Simulation summary

We ran rev-vdW-DF2 on AuO2 (space group Fmmm) (-3% biaxial strain in the (001) plane) and found that its DOS near E_F (about ±0.2 eV) is 0.805 states/eV per atom, its ⟨v_F⟩ is 2.330 10⁵ m/s, its energy relative to the unstrained structure is 16.47 meV per atom and its mean in-plane normal stress in the tension-positive convention is -5.188 GPa. When C1 Si1 (space group P63/mmc) is calculated with PBE, the DOS near E_F (about ±0.2 eV) is 0.120 states/eV per atom and the energy per atom referenced to the P63mc structure is 784.1 meV per atom. When Ag (space group Fm-3m) is calculated with r2SCAN, the DOS near E_F (about ±0.2 eV) is 0.258 states/eV per atom, the ⟨v_F⟩ is 14.71 10⁵ m/s, the VRH shear modulus G is 30.07 GPa, the isotropic Young's modulus in the Voigt–Reuss–Hill (VRH) scheme is 82.33 GPa, the C11 is 125.9 GPa and the C12 is 94.07 GPa. When it is measured, the shear modulus is 28.6 GPa, the Young's modulus is 83 GPa (bulk reference value), the C11 is 122 GPa (fcc) and the C12 is 92 GPa (cubic, single crystal, 298 K, adiabatic). When B6 Lu1 (space group Pm-3m) is calculated with r2SCAN+rVV10, the DOS near E_F (about ±0.2 eV) is 0.113 states/eV per atom, the VRH shear modulus G is 65.43 GPa, the isotropic Young's modulus in the Voigt–Reuss–Hill (VRH) scheme is 175.3 GPa, the C11 is 468.1 GPa, the C12 is 39.30 GPa and the C44 is 20.83 GPa. When C1 Ge5 Si2 (space group P3m1) ((0001) biaxial strain, ε = +1%) is calculated with GFN1-xTB (tight binding), the DOS near E_F (about ±0.2 eV) is 0.171 states/eV per atom, the energy relative to the unstrained structure is 2.399 meV per atom and the mean in-plane normal stress in the tension-positive convention is 1.726 GPa. When Ca1 Ga1 N1 (space group P4/nmm) ((001) biaxial strain, ε = -1.6%) is calculated with PBE, the DOS near E_F (about ±0.2 eV) is 0.145 states/eV per atom. When Cd1 Cu2 (space group I4/mmm) is calculated with PBEsol, the DOS near E_F (about ±0.2 eV) is 0.304 states/eV per atom and the ⟨v_F⟩ is 10.98 10⁵ m/s. When In1 O2 W1 (space group R-3m) is calculated with PBE, the DOS near E_F (about ±0.2 eV) is 0.442 states/eV per atom. We ran r2SCAN on NiAs-type NiBi (space group P63/mmc) and found that its DOS near E_F (about ±0.2 eV) is 0.626 states/eV per atom and its ⟨v_F⟩ is 6.073 10⁵ m/s. When Au4InSn (space group C2) (+0.8% biaxial strain in the (001) plane) is calculated with PBE, the DOS near E_F (about ±0.2 eV) is 0.318 states/eV per atom. When As1 In1 Ni1 Zn1 (space group P3m1) (with the lattice vectors of NiZnInSb) is calculated with r2SCAN, the DOS near E_F (about ±0.2 eV) is 0.440 states/eV per atom and the ⟨v_F⟩ is 6.100 10⁵ m/s. We ran PBE+SOC on Zr3Sn (space group Fm-3m) (+3% uniaxial strain along [111]) and found that its DOS near E_F (about ±0.2 eV) is 1.469 states/eV per atom and its ⟨v_F⟩ is 2.129 10⁵ m/s. When C2 N3 Nb5 (space group R-3m) ((0001) biaxial strain, ε = +1.2%) is calculated with PBE, the DOS near E_F (about ±0.2 eV) is 0.433 states/eV per atom. When La3 Pb1 (space group Pm-3m) is calculated with r2SCAN, the DOS near E_F (about ±0.2 eV) is 1.326 states/eV per atom, the VRH shear modulus G is 21.08 GPa, the isotropic Young's modulus in the Voigt–Reuss–Hill (VRH) scheme is 54.26 GPa, the C11 is 62.84 GPa, the C12 is 32.26 GPa and the C44 is 26.14 GPa. When N1 Nb1 Ta1 (space group P4/nmm) is calculated with r2SCAN, the DOS near E_F (about ±0.2 eV) is 0.549 states/eV per atom. We ran LDA on ordered W0.2Mo0.8As0.8P0.2 (space group Cm) and found that its DOS near E_F (about ±0.2 eV) is 0.451 states/eV per atom.